Relaxed structures from a DFT study of a Si vacancy near the interface of SiO2 on the polar faces of 4H-SiC (model 3)

They can include metastable forms and reference structures, such as a clean host or a free molecule. Learned potentials proposed many of the starting structures, and made any amorphous part.

A periodic cell (C91H8O62Si118, charge +1, net moment 1 μB), relaxed in r2SCAN:
279
Lattice="11.0972 0 0 -0.4268 11.089 0 -0.2774 0.1456 26.3739" pbc="T T T"
C 4.128 4.514 0.604
C 3.275 7.502 0.58
C 0.042 0.07 0.748
C 8.037 0.806 0.668
C 5.033 1.546 0.698
C 10.135 3.031 0.731
C 7.142 3.783 0.676
C 1.159 5.238 0.745
C 5.51 9.664 0.67
C 1.963 2.202 0.754
C 9.303 5.986 0.79
C 6.317 6.726 0.758
C 0.337 8.19 0.79
C 8.514 8.996 0.816
C 2.418 10.429 0.84
Si 3.72 2.773 1.232
Si 9.776 1.281 1.269
Si 6.743 2.046 1.303
Si 0.732 3.516 1.336
Si 8.854 4.261 1.318
Si 5.855 4.998 1.298
Si 2.871 5.758 1.258
Si 8.034 7.22 1.341
Si 5.014 7.959 1.289
Si 4.193 10.904 1.274
Si -0.099 6.474 1.364
Si 2.034 8.675 1.366
Si 10.233 9.463 1.4
Si 7.178 10.201 1.357
Si 1.628 0.562 1.618
C 9.737 1.295 3.201
C 6.733 2.041 3.198
C 3.727 2.783 3.169
C 0.755 3.519 3.236
C 8.861 4.256 3.219
C 5.864 4.998 3.195
C 2.891 5.75 3.179
C 8.025 7.231 3.232
C 5.016 7.96 3.195
C 7.173 10.181 3.235
C 4.174 10.91 3.197
C -0.09 6.476 3.254
C 2.046 8.683 3.26
C 10.184 9.441 3.285
C 1.62 0.562 3.413
Si 6.309 0.317 3.839
Si 8.446 2.527 3.833
Si 5.442 3.274 3.817
Si 2.465 4.025 3.832
Si 7.58 5.49 3.837
Si 4.59 6.234 3.825
Si 6.733 8.45 3.837
Si 3.75 9.19 3.849
Si 3.35 1.071 3.882
Si 0.318 1.814 3.906
Si 10.571 4.754 3.863
Si 1.618 6.962 3.868
Si 9.735 7.71 3.879
Si 0.775 9.903 3.94
Si 8.888 10.671 3.866
C 6.312 0.313 5.738
C 8.444 2.528 5.738
C 5.447 3.274 5.726
C 7.579 5.489 5.744
C 4.595 6.239 5.733
C 6.739 8.447 5.738
C 3.336 1.073 5.777
C 0.33 1.812 5.794
C 2.471 4.031 5.753
C 10.579 4.756 5.766
C 1.621 6.971 5.774
C 9.734 7.705 5.78
C 3.751 9.197 5.753
C 0.773 9.919 5.823
C 8.884 10.664 5.764
Si 6.731 2.04 6.347
Si 5.03 7.961 6.345
Si 1.618 0.576 6.402
Si 9.723 1.303 6.383
Si 3.748 2.801 6.382
Si 0.766 3.539 6.401
Si 8.868 4.257 6.361
Si 5.863 4.997 6.358
Si 2.901 5.754 6.384
Si -0.081 6.473 6.402
Si 8.019 7.212 6.366
Si 2.057 8.689 6.399
Si 10.155 9.429 6.41
Si 7.171 10.169 6.361
Si 4.181 10.922 6.372
C 6.726 2.036 8.235
C 8.872 4.259 8.248
C 5.05 7.971 8.245
C 1.608 0.573 8.3
C 9.728 1.296 8.264
C 3.732 2.807 8.277
C 0.776 3.543 8.303
C 5.845 4.998 8.261
C 2.903 5.782 8.313
C -0.063 6.474 8.312
C 8.029 7.209 8.257
C 2.054 8.702 8.316
C 10.161 9.427 8.307
C 7.178 10.162 8.253
C 4.171 10.922 8.258
Si 7.148 3.768 8.841
Si 10.994 0.068 8.932
Si 8.018 0.803 8.864
Si 5.007 1.567 8.873
Si 2.04 2.294 8.932
Si 10.152 3.019 8.884
Si 4.12 4.526 8.95
Si 9.316 5.982 8.887
Si 6.322 6.719 8.855
Si 3.364 7.505 8.887
Si 0.343 8.2 8.942
Si 8.455 8.924 8.915
Si 5.467 9.702 8.862
Si 2.467 10.439 8.904
Si 1.23 5.257 8.976
C 7.997 0.78 10.74
C 7.11 3.776 10.704
C 6.281 6.722 10.73
C 5.44 9.684 10.743
C 4.984 1.565 10.757
C 2.03 2.274 10.841
C 10.135 2.999 10.764
C 9.349 5.974 10.773
C 8.463 8.899 10.832
C 2.466 10.43 10.799
C 10.551 11.146 10.849
C 3.967 4.572 10.888
C 1.348 5.23 10.921
C 0.377 8.186 10.862
Si 6.709 2.033 11.295
Si 8.854 4.247 11.317
Si 5.796 5.005 11.323
Si 4.994 7.963 11.312
Si 9.659 1.292 11.442
Si 0.735 3.495 11.441
Si 8.028 7.153 11.436
Si 7.159 10.143 11.386
Si 4.176 10.925 11.39
Si 1.587 0.563 11.457
Si 3.728 2.783 11.498
Si -0.031 6.448 11.495
Si 2.018 8.783 11.5
Si 10.153 9.433 11.527
C 2.747 5.281 11.63
C 6.698 1.985 13.105
C 8.877 4.24 13.132
C 5.843 4.975 13.127
C 2.828 5.593 13.192
C 4.956 7.857 13.182
C 1.592 0.572 13.337
C 0.678 3.485 13.309
C 8.01 7.096 13.349
C 7.117 10.088 13.255
C 4.178 10.875 13.266
C 9.592 1.278 13.373
C -0.082 6.462 13.401
C 2.076 8.695 13.383
C 3.779 2.759 13.454
C 10.146 9.44 13.482
Si 6.31 0.319 13.781
Si 4.561 6.096 13.77
Si 6.7 8.322 13.798
Si 3.352 1.009 13.927
Si 0.214 1.773 13.875
Si 8.261 2.643 13.876
Si 5.629 3.289 13.902
Si 10.48 4.725 13.899
Si 7.515 5.254 13.887
Si 1.66 6.935 13.942
Si 3.833 9.151 13.936
Si 2.366 3.872 14.027
Si 9.695 7.665 14.023
Si 8.756 10.632 14.006
Si 0.792 9.979 14.073
C 7.138 3.723 15.118
O 6.441 0.52 15.396
O 4.647 5.892 15.397
O 6.613 8.166 15.413
O 3.429 0.829 15.543
O 0.078 1.86 15.488
O 10.124 4.745 15.514
H 9.666 7.633 15.505
O 1.922 7.107 15.562
O 4.187 9.13 15.559
O 8.435 10.603 15.634
O 2.059 3.615 15.665
O 1.042 10.202 15.711
H 7.143 3.715 16.203
Si 1.03 2.641 16.538
Si 5.489 8.682 16.464
Si 7.09 11.035 16.462
Si 2.416 0.145 16.604
Si 4.612 5.964 17.013
Si 10.482 4.875 17.088
Si 1.857 6.738 17.153
O 1.71 1.422 17.338
O 0.483 5.992 17.312
O 6.269 9.864 17.252
O 5.118 7.454 17.441
O 7.916 1.116 17.475
O 0.072 3.476 17.534
O 3.095 5.774 17.5
O 5.456 4.791 17.709
O 2.767 10.519 17.806
O 9.313 5.441 18.054
O 1.837 7.846 18.331
O 7.021 3.146 18.926
Si 7.6 1.639 18.953
Si 5.715 4.075 19.143
O 10.546 7.615 19.395
Si 2.612 10.515 19.424
Si 9.65 6.248 19.455
O 4.47 3.157 19.62
O 6.532 0.662 19.694
Si 0.948 8.193 19.666
O 8.992 1.619 19.778
O 1.183 9.805 19.795
O 3.858 9.594 19.918
O 8.215 6.68 20.03
O 3.083 0.92 20.059
O 6.003 5.221 20.242
O 10.463 5.159 20.357
O 5.911 7.864 20.493
Si 3.857 2.168 20.762
Si 6.788 6.534 20.763
Si 4.808 8.918 21.041
O 1.424 7.596 21.107
Si 6.288 0.59 21.31
Si 9.057 1.696 21.387
O 5.036 1.535 21.677
O 2.927 3.033 21.754
O 9.416 3.193 21.83
Si 10.374 4.489 21.826
O 5.599 10.147 21.762
O 10.136 0.668 22
O 7.612 1.233 21.986
O 3.855 8.101 22.048
O 2.813 5.678 22.093
O 7.091 6.324 22.347
Si 2.498 7.259 22.276
O 0.704 4.128 22.464
Si 2.308 4.237 22.63
O 9.655 5.574 22.762
O 8.743 9.653 23.257
Si 8.257 5.991 23.41
Si 9.508 11.071 23.443
O 2.026 7.602 23.831
O -0.119 11.036 24.115
O 2.723 4.181 24.213
O 8.651 7.284 24.276
Si 8.06 8.75 24.414
O 9.039 0.846 24.468
O 7.8 4.913 24.498
O 6.453 8.633 24.524
O 5.297 4.16 24.609
O 7.142 2.442 24.664
O 3.959 9.13 24.68
O 5.965 11.119 24.663
O 4.08 6.42 24.756
Si 3.168 7.746 25.031
Si 3.926 4.836 25.104
Si 7.599 1.006 25.185
Si 6.773 3.894 25.193
Si 5.386 9.691 25.184
Si 0.828 0.41 25.561
O 1.368 1.984 25.709
O 8.557 9.431 25.789
O 1.751 10.565 25.79
H 4.761 1.678 25.972
H 9.894 3.204 26.006
H 0.826 5.375 26.02
H 6.062 6.87 26.036
H 9.059 6.147 26.073
H 0.057 8.346 26.066

A periodic cell (C91H8O62Si118, net moment 2 μB), relaxed in r2SCAN:
279
Lattice="11.0972 0 0 -0.4268 11.089 0 -0.2774 0.1456 26.3739" pbc="T T T"
C 4.126 4.503 0.586
C 3.276 7.494 0.578
C 0.039 0.061 0.736
C 8.034 0.796 0.66
C 5.032 1.534 0.684
C 1.96 2.193 0.736
C 10.13 3.02 0.715
C 7.139 3.772 0.664
C 1.155 5.23 0.727
C 6.314 6.717 0.745
C 5.511 9.654 0.663
C 9.298 5.976 0.78
C 0.335 8.183 0.778
C 8.511 8.991 0.809
C 2.418 10.42 0.829
Si 3.718 2.76 1.217
Si 2.868 5.747 1.247
Si 9.773 1.272 1.263
Si 6.74 2.036 1.297
Si 0.726 3.506 1.32
Si 8.851 4.251 1.31
Si 5.852 4.989 1.287
Si 8.03 7.212 1.331
Si 5.015 7.95 1.287
Si 4.192 10.894 1.269
Si -0.104 6.465 1.352
Si 2.031 8.668 1.36
Si 10.23 9.455 1.395
Si 7.175 10.193 1.358
Si 1.626 0.554 1.607
C 3.725 2.769 3.147
C 9.731 1.285 3.191
C 6.73 2.031 3.188
C 0.747 3.507 3.214
C 8.857 4.245 3.205
C 5.862 4.989 3.178
C 2.887 5.739 3.159
C -0.097 6.468 3.236
C 8.019 7.226 3.217
C 5.013 7.952 3.183
C 2.042 8.677 3.246
C 7.168 10.173 3.231
C 4.172 10.898 3.186
C 10.178 9.435 3.273
C 1.616 0.553 3.397
Si 6.303 0.308 3.84
Si 8.441 2.519 3.829
Si 5.438 3.265 3.805
Si 2.459 4.008 3.808
Si 10.567 4.745 3.849
Si 7.579 5.484 3.825
Si 4.588 6.225 3.811
Si 6.727 8.442 3.838
Si 3.746 9.179 3.848
Si 3.346 1.057 3.872
Si 0.312 1.802 3.896
Si 1.611 6.955 3.851
Si 9.729 7.705 3.868
Si 0.769 9.896 3.934
Si 8.882 10.663 3.865
C 6.304 0.306 5.736
C 8.438 2.522 5.731
C 5.443 3.267 5.708
C 2.463 4.007 5.709
C 10.574 4.748 5.746
C 7.582 5.485 5.724
C 4.593 6.228 5.705
C 1.613 6.963 5.74
C 6.729 8.438 5.733
C 3.745 9.185 5.746
C 3.331 1.054 5.76
C 0.323 1.796 5.779
C 9.724 7.704 5.761
C 0.764 9.912 5.808
C 8.873 10.658 5.761
Si 6.724 2.035 6.347
Si 5.868 4.996 6.335
Si 2.891 5.73 6.334
Si 1.614 0.562 6.401
Si 9.715 1.296 6.384
Si 3.741 2.784 6.355
Si 0.762 3.522 6.375
Si 8.866 4.253 6.356
Si -0.088 6.473 6.377
Si 8.014 7.209 6.363
Si 5.021 7.946 6.357
Si 2.045 8.678 6.395
Si 10.148 9.424 6.407
Si 7.159 10.16 6.367
Si 4.174 10.907 6.378
C 6.717 2.037 8.232
C 3.729 2.785 8.239
C 8.872 4.26 8.243
C 5.863 5.001 8.223
C 2.888 5.734 8.204
C 5.019 7.944 8.247
C 1.609 0.56 8.299
C 9.718 1.295 8.264
C 0.767 3.522 8.269
C -0.076 6.482 8.271
C 8.025 7.21 8.252
C 2.041 8.681 8.286
C 10.15 9.427 8.3
C 7.157 10.153 8.258
C 4.163 10.909 8.264
Si 7.148 3.773 8.841
Si 10.99 0.067 8.932
Si 8.003 0.799 8.864
Si 4.997 1.56 8.875
Si 2.041 2.289 8.921
Si 10.153 3.023 8.883
Si 4.141 4.512 8.851
Si 1.211 5.249 8.886
Si 9.319 5.988 8.885
Si 6.317 6.723 8.864
Si 3.312 7.43 8.881
Si 0.338 8.202 8.942
Si 8.446 8.926 8.918
Si 5.44 9.67 8.88
Si 2.462 10.403 8.918
C 7.985 0.795 10.736
C 7.117 3.797 10.712
C 6.34 6.731 10.745
C 10.977 0.073 10.842
C 4.962 1.597 10.765
C 2.038 2.276 10.837
C 10.171 3.04 10.769
C 3.994 4.643 10.764
C 1.402 5.299 10.813
C 9.382 5.989 10.775
C 3.269 7.242 10.807
C 8.455 8.918 10.832
C 5.409 9.652 10.766
C 2.461 10.37 10.817
C 0.345 8.215 10.864
C 2.899 5.724 11.062
Si 6.699 2.056 11.291
Si 8.872 4.274 11.323
Si 5.795 5.04 11.317
Si 9.664 1.316 11.426
Si 0.802 3.551 11.443
Si 8.057 7.166 11.437
Si 5.003 7.887 11.38
Si 7.139 10.145 11.387
Si 4.154 10.923 11.399
Si 1.603 0.54 11.45
Si 3.704 2.861 11.491
Si 0.02 6.474 11.474
Si 2.067 8.627 11.496
Si 10.152 9.44 11.512
C 6.682 2.041 13.101
C 8.874 4.291 13.147
C 5.717 5.046 13.141
C 5.032 7.926 13.246
C 1.59 0.572 13.335
C 9.581 1.308 13.339
C 0.695 3.5 13.338
C 7.128 10.13 13.261
C 4.179 10.929 13.287
C 0.061 6.454 13.395
C 8.055 7.12 13.365
C 2.112 8.702 13.434
C 3.743 2.817 13.501
C 10.158 9.453 13.468
Si 6.316 0.368 13.778
Si 6.751 8.364 13.836
Si 3.325 1.037 13.948
Si 0.204 1.766 13.852
Si 8.252 2.686 13.866
Si 5.594 3.342 13.907
Si 10.515 4.763 13.905
Si 7.47 5.305 13.878
Si 4.455 6.251 13.891
Si 9.784 7.667 14.014
Si 3.868 9.203 13.953
Si 8.771 10.663 13.99
Si 1.862 6.935 14.103
Si 0.811 9.955 14.058
Si 2.303 3.83 14.271
C 7.117 3.77 15.106
O 6.451 0.58 15.396
O -0.019 1.76 15.463
O 10.228 4.817 15.538
O 4.775 5.966 15.486
H 9.765 7.633 15.496
O 6.699 8.242 15.462
O 3.341 0.842 15.577
O 4.236 9.166 15.587
O 8.455 10.67 15.625
O 1.807 7.152 15.749
O 1.009 10.15 15.708
O 1.961 3.403 15.855
H 7.118 3.787 16.191
Si 7.116 11.108 16.45
Si 5.55 8.752 16.488
Si 0.844 2.466 16.622
Si 1.924 11.171 16.612
Si 10.501 4.822 17.13
Si 4.718 6.051 17.091
Si 1.88 6.669 17.292
O 6.306 9.955 17.272
O 1.514 1.238 17.413
O 7.934 1.199 17.463
O 5.207 7.547 17.51
O -0.177 3.309 17.553
O 0.662 5.698 17.556
O 3.215 5.827 17.587
O 5.572 4.877 17.782
O 2.749 10.48 17.804
O 9.331 5.519 18.013
O 1.809 7.792 18.451
Si 7.625 1.663 18.958
O 7.063 3.176 19.008
Si 5.747 4.098 19.189
Si 9.621 6.266 19.448
O 10.498 7.646 19.436
Si 2.596 10.513 19.418
O 4.486 3.16 19.586
O 6.553 0.672 19.681
Si 0.902 8.206 19.736
O 9.017 1.605 19.785
O 1.169 9.816 19.83
O 3.847 9.605 19.922
O 3.083 0.93 20.035
O 8.17 6.665 20.014
O 5.977 5.202 20.346
O 10.417 5.161 20.347
O 5.879 7.855 20.528
Si 3.863 2.177 20.729
Si 6.77 6.536 20.798
Si 4.782 8.927 21.051
O 1.337 7.626 21.196
Si 6.292 0.595 21.293
Si 9.063 1.69 21.392
O 5.038 1.544 21.651
O 2.939 3.058 21.716
O 9.416 3.188 21.84
Si 10.366 4.49 21.816
O 5.591 10.156 21.755
O 10.139 0.66 22.003
O 7.614 1.23 21.982
O 2.797 5.704 22.086
O 3.807 8.135 22.057
Si 2.463 7.277 22.307
O 0.708 4.129 22.428
O 7.114 6.364 22.375
Si 2.312 4.249 22.604
O 9.667 5.571 22.772
O 8.741 9.639 23.249
Si 8.275 5.993 23.428
Si 9.506 11.057 23.441
O 2.01 7.598 23.867
O -0.122 11.015 24.109
O 2.73 4.179 24.185
O 8.671 7.281 24.302
Si 8.06 8.743 24.413
O 9.036 0.837 24.459
O 7.805 4.9 24.494
O 6.453 8.619 24.512
O 5.301 4.158 24.591
O 7.139 2.431 24.653
O 4.079 6.415 24.745
O 3.962 9.119 24.678
O 5.967 11.106 24.653
Si 3.17 7.739 25.047
Si 3.928 4.829 25.09
Si 7.597 0.996 25.181
Si 6.773 3.883 25.186
Si 5.389 9.679 25.182
Si 0.825 0.399 25.554
O 1.362 1.975 25.689
O 8.541 9.443 25.782
O 1.751 10.558 25.777
H 4.765 1.661 25.959
H 9.883 3.189 25.99
H 0.822 5.369 26.002
H 6.056 6.863 26.024
H 9.054 6.134 26.065
H 0.056 8.342 26.053

A periodic cell (C91H8O62Si118, net moment 2 μB), relaxed in r2SCAN:
279
Lattice="11.0972 0 0 -0.4268 11.089 0 -0.2774 0.1456 26.3739" pbc="T T T"
C 4.134 4.498 0.607
C 3.285 7.485 0.591
C 0.051 0.054 0.748
C 8.045 0.79 0.668
C 5.04 1.527 0.699
C 10.147 3.012 0.725
C 7.147 3.766 0.672
C 1.168 5.221 0.747
C 5.518 9.649 0.675
C 1.972 2.184 0.755
C 9.313 5.971 0.784
C 6.326 6.712 0.756
C 0.347 8.174 0.794
C 8.525 8.983 0.813
C 2.425 10.41 0.843
Si 3.728 2.754 1.237
Si 9.786 1.264 1.273
Si 6.751 2.029 1.306
Si 0.742 3.498 1.339
Si 8.866 4.244 1.31
Si 5.863 4.984 1.3
Si 2.878 5.74 1.269
Si 8.045 7.207 1.338
Si 5.024 7.943 1.298
Si 4.199 10.887 1.284
Si -0.089 6.458 1.369
Si 2.041 8.658 1.379
Si 10.243 9.447 1.407
Si 7.188 10.185 1.363
Si 1.637 0.545 1.624
C 9.748 1.276 3.2
C 6.744 2.021 3.194
C 3.738 2.763 3.167
C 0.767 3.499 3.235
C 8.877 4.236 3.205
C 5.877 4.982 3.19
C 2.901 5.729 3.183
C 8.036 7.221 3.223
C 5.024 7.942 3.196
C 7.182 10.162 3.236
C 4.181 10.89 3.202
C -0.077 6.46 3.255
C 2.054 8.664 3.268
C 10.195 9.427 3.286
C 1.631 0.545 3.418
Si 6.316 0.296 3.844
Si 8.457 2.51 3.831
Si 5.454 3.255 3.814
Si 2.479 4.002 3.838
Si 7.602 5.477 3.821
Si 4.6 6.216 3.83
Si 6.738 8.431 3.847
Si 3.361 1.054 3.896
Si 0.329 1.796 3.915
Si 10.587 4.736 3.862
Si 1.632 6.941 3.884
Si 9.747 7.697 3.882
Si 3.757 9.169 3.865
Si 8.895 10.653 3.874
Si 0.785 9.887 3.955
C 6.315 0.289 5.736
C 8.457 2.511 5.729
C 5.466 3.255 5.712
C 7.616 5.479 5.708
C 4.61 6.214 5.726
C 6.735 8.424 5.745
C 3.35 1.057 5.79
C 0.341 1.795 5.8
C 2.489 4 5.75
C 10.601 4.74 5.758
C 1.642 6.942 5.787
C 9.748 7.695 5.775
C 3.753 9.173 5.761
C 0.783 9.903 5.832
C 8.884 10.647 5.768
Si 6.742 2.015 6.34
Si 8.89 4.243 6.346
Si 5.907 4.986 6.312
Si 1.631 0.56 6.421
Si 9.73 1.286 6.388
Si 3.775 2.789 6.397
Si 0.785 3.523 6.408
Si 2.926 5.709 6.404
Si -0.067 6.461 6.406
Si 8.032 7.2 6.361
Si 5.021 7.932 6.379
Si 2.061 8.665 6.431
Si 10.161 9.418 6.42
Si 7.168 10.146 6.373
Si 4.187 10.893 6.388
C 6.737 2.004 8.217
C 8.907 4.244 8.225
C 5.949 4.994 8.166
C 8.04 7.207 8.243
C 1.625 0.567 8.315
C 9.73 1.283 8.265
C 3.783 2.799 8.305
C 0.796 3.532 8.31
C 2.945 5.697 8.318
C -0.055 6.468 8.303
C 5.002 7.92 8.274
C 2.048 8.664 8.328
C 10.156 9.427 8.31
C 7.159 10.134 8.261
C 4.17 10.884 8.268
Si 7.194 3.735 8.796
Si 6.331 6.716 8.843
Si 11 0.066 8.942
Si 8.019 0.775 8.864
Si 5.024 1.522 8.881
Si 2.074 2.3 8.945
Si 10.173 3.008 8.879
Si 4.307 4.525 8.945
Si 9.319 5.975 8.877
Si 8.45 8.917 8.92
Si 5.44 9.641 8.889
Si 2.464 10.399 8.93
Si 1.245 5.258 8.975
Si 3.293 7.4 8.982
Si 0.33 8.2 8.962
C 7.994 0.752 10.738
C 7.138 3.719 10.652
C 6.273 6.678 10.711
C 4.997 1.484 10.757
C 2.053 2.31 10.847
C 10.162 3.019 10.755
C 9.302 5.977 10.757
C 8.424 8.893 10.831
C 5.393 9.595 10.772
C 2.432 10.398 10.822
C 10.968 0.072 10.854
C 1.299 5.342 10.917
C 3.17 7.285 10.937
C 0.296 8.221 10.88
Si 5.729 4.899 11.114
Si 6.709 1.998 11.277
Si 8.848 4.244 11.287
Si 9.657 1.304 11.438
Si 0.765 3.564 11.432
Si 7.978 7.139 11.411
Si 4.957 7.847 11.394
Si 7.117 10.113 11.389
Si 4.147 10.86 11.4
Si 1.591 0.567 11.458
Si 3.779 2.716 11.529
Si -0.115 6.497 11.488
Si 1.998 8.695 11.519
Si 10.111 9.443 11.524
C 2.522 6.001 11.633
C 5.717 4.945 12.972
C 6.667 1.99 13.088
C 8.841 4.258 13.102
C 2.753 5.747 13.21
C 1.559 0.6 13.34
C 0.649 3.531 13.292
C 7.957 7.1 13.327
C 4.974 7.872 13.257
C 7.093 10.102 13.263
C 4.15 10.877 13.279
C 9.567 1.312 13.375
C -0.131 6.5 13.406
C 2.021 8.751 13.44
C 3.738 2.768 13.483
C 10.1 9.463 13.488
Si 4.522 6.122 13.742
Si 6.279 0.327 13.777
Si 5.573 3.303 13.846
Si 7.429 5.268 13.77
Si 6.682 8.339 13.827
Si 3.317 1.014 13.934
Si 0.196 1.812 13.859
Si 8.216 2.674 13.855
Si 10.437 4.767 13.883
Si 2.333 3.952 13.972
Si 1.591 7.026 14.014
Si 9.637 7.683 14.018
Si 3.803 9.158 13.962
Si 8.727 10.661 14.005
Si 0.748 10.01 14.088
C 7.051 3.79 15.044
O 6.407 0.54 15.396
O 4.637 5.84 15.369
O 0.08 1.923 15.473
O 10.097 4.786 15.509
H 9.592 7.649 15.5
O 6.655 8.205 15.451
O 3.407 0.809 15.551
O 2.035 3.723 15.627
O 1.833 7.205 15.642
O 4.182 9.135 15.589
O 8.408 10.648 15.64
O 0.947 10.275 15.738
H 7.039 3.847 16.127
Si 1.032 2.721 16.505
Si 5.495 8.693 16.472
Si 7.056 11.061 16.46
Si 2.357 0.189 16.608
Si 4.59 5.96 16.983
Si 10.451 4.913 17.08
Si 1.82 6.771 17.204
O 1.724 1.518 17.323
O 6.246 9.892 17.272
O 0.444 6.025 17.374
O 5.127 7.437 17.422
O 7.87 1.151 17.475
O 0.059 3.522 17.519
O 3.074 5.806 17.488
O 5.413 4.781 17.706
O 2.662 10.538 17.829
O 9.27 5.46 18.05
O 1.821 7.838 18.423
Si 7.566 1.655 18.956
O 6.992 3.165 18.963
Si 5.673 4.085 19.145
O 10.499 7.628 19.436
Si 2.556 10.523 19.443
Si 9.611 6.252 19.456
O 4.432 3.16 19.625
O 6.501 0.675 19.7
Si 0.901 8.198 19.726
O 8.962 1.618 19.78
O 3.82 9.612 19.916
O 1.14 9.809 19.858
O 8.172 6.674 20.036
O 3.042 0.926 20.089
O 5.946 5.238 20.243
O 10.426 5.153 20.348
O 5.872 7.877 20.501
Si 3.826 2.175 20.772
Si 6.744 6.541 20.765
Si 4.766 8.932 21.04
O 1.354 7.598 21.174
Si 6.261 0.6 21.314
Si 9.038 1.685 21.388
O 5.014 1.55 21.685
O 2.901 3.042 21.766
O 9.409 3.179 21.834
Si 10.348 4.488 21.819
O 5.561 10.158 21.764
O 10.121 0.657 21.995
O 7.593 1.226 21.99
O 3.809 8.12 22.047
O 2.798 5.688 22.104
O 7.051 6.33 22.349
Si 2.467 7.264 22.304
O 0.681 4.151 22.466
Si 2.286 4.249 22.64
O 9.613 5.568 22.745
O 8.752 9.64 23.255
Si 8.223 5.988 23.404
Si 9.511 11.062 23.442
O 2.019 7.592 23.866
O -0.115 11.033 24.112
O 2.704 4.187 24.221
O 8.64 7.273 24.27
Si 8.063 8.744 24.414
O 9.038 0.832 24.464
O 7.767 4.91 24.491
O 6.456 8.631 24.52
O 5.28 4.124 24.61
O 7.151 2.431 24.661
O 3.965 9.113 24.687
O 5.963 11.111 24.668
O 4.085 6.404 24.759
Si 3.921 4.821 25.113
Si 3.175 7.731 25.054
Si 7.602 0.994 25.189
Si 6.762 3.876 25.195
Si 5.388 9.681 25.193
Si 0.835 0.393 25.565
O 1.379 1.966 25.708
O 8.566 9.422 25.786
O 1.756 10.545 25.791
H 4.766 1.655 25.974
H 9.911 3.178 26
H 0.837 5.36 26.022
H 6.067 6.858 26.034
H 9.075 6.136 26.068
H 0.071 8.332 26.07
